Computed values

compound  space group  functional  ΔHf [eV atom⁻¹]
In2GaAlN4  Pm  LDA  -0.65
Ti8CN3  C222  PBEsol  -1.28